When CsPSSe2 [Immm] is calculated with PET-OMAD-S (machine-learned potential), the lowest optical phonon at the zone centre (negative if imaginary) is 11.47 cm⁻¹.
We ran r2SCAN+D3(BJ)-ATM on MoP2 [Cmc21] (+4.5% shear strain between [001] and [010]) and found that its density of states within about 0.2 eV of the Fermi level is 0.161 states/eV per atom, its energy relative to the unstrained cell is 14.79 meV/atom and its shear stress is 7.191 GPa.
When HfAl2 [P6/mmm] is calculated with BLYP, the density of states within about 0.2 eV of the Fermi level is 0.489 states/eV per atom, the mean Fermi velocity is 5.793 10⁵ m/s, the shear modulus (Hill average) is 44.32 GPa, the Young's modulus (Hill average) is 115.8 GPa, the elastic constant C11 is 150.1 GPa and the elastic constant C12 is 82.82 GPa.
When CuHg2AlSe4 [I-42m] is calculated with PBEsol, the elastic constant C44 is 27.56 GPa, the Poisson's ratio (Hill average) is 0.353, the longitudinal speed of sound in a polycrystal is 3.585 km/s, the transverse speed of sound in a polycrystal is 1.707 km/s and the elastic Debye temperature is 196.1 K.
When Ba2Co3S5 [Cmmm] is calculated with MACE-MPA-0 (machine-learned potential) (remark: not the ground state; doubtful: it relaxed to a cell whose proportions differ from the given one's by over 8%), the volume is 23.3 Å³ per atom.
We ran PBEsol on Ca3YLu2Ni6 [Cmmm] (on the lattice of Ca3YLu2Rh6) (remark: without LO-TO splitting) and found that its highest zone-center phonon frequency is 206 cm⁻¹.
We ran r2SCAN on MgTiPd2 [Fm-3m] and found that its volume is 15.6 Å³ per atom.
When Rh3Ru [Pm-3m] is calculated with LDA, the density of states within about 0.2 eV of the Fermi level is 1.209 states/eV per atom and the mean Fermi velocity is 5.141 10⁵ m/s.
We ran HISS+SOC on CdPb2Zn2Se5 [R3m] (on the lattice of CdHg2Zn2Se5) and found that its calculated band gap is 1.31 eV.
When L12 HfPt3 [Pm-3m] is calculated with HSE06, the density of states within about 0.2 eV of the Fermi level is 0.046 states/eV per atom.
When GeSi5 [P3m1] is calculated with HSE06, the calculated smallest direct gap is 2.201 eV.
When LiSrCuCl3F3 [P1] is calculated with TM (remark: not the ground state; doubtful: it includes the strain energy of another functional's geometry), the formation energy is -2.08 eV per atom.
When Fe4CoNi [P2/m] is calculated with PBEsol+SOC, the net magnetic moment is 2.13 μB per atom.
When ScTaMo4 [F-43m] is calculated with SCAN, the calculated band gap is 0.00 eV.
We ran PBEsol on Na6OS2 [P-3m1] and found that its formation energy is -1.07 eV per atom.
We ran r2SCAN on PtAu2 [C2/m] (+2.4% uniaxial strain along [100]) and found that its lowest optical phonon at the zone centre (negative if imaginary) is 71.02 cm⁻¹.
When Tl4IrO4 [C2/m] is calculated with r2SCAN, the lowest optical phonon at the zone centre (negative if imaginary) is 42.66 cm⁻¹.
When TiAuAl [I4mm] is calculated with r2SCAN, the formation energy is -0.47 eV per atom.
We ran HSE06 on TiCuZnAl [F-43m] and found that its lowest optical phonon at the zone centre (negative if imaginary) is 141.8 cm⁻¹.
When CsLiS [R-3m] is calculated with PBEsol, the lowest optical phonon at the zone centre (negative if imaginary) is 37.24 cm⁻¹.
We ran PET-OMAD-S (machine-learned potential) on Mo3IrRuAl3 [P3m1] and found that its bulk modulus is 203 GPa.
We ran evGW0@r2SCAN on Ba2AuBi [Fm-3m] (on the lattice of Ba2AuSb) and found that its calculated smallest direct gap is 1.282 eV.
We ran PBEsol on Cd5OTe4 [I-4m2] and found that its bulk modulus is 49 GPa.
We ran HSE03 on LaZnPO [R-3m] (-3% uniaxial strain along [11-20]) and found that its lowest optical phonon at the zone centre (negative if imaginary) is 77.81 cm⁻¹.